Cu3ZrZn2 in P-3m1, no. 164 | PBEsol (remark: doubtful: the cell and its end members may not have kept one structure) | ΔE_mix vs. Pm-3m CuZr and Pm-3m CuZn: -25.94 meV atom⁻¹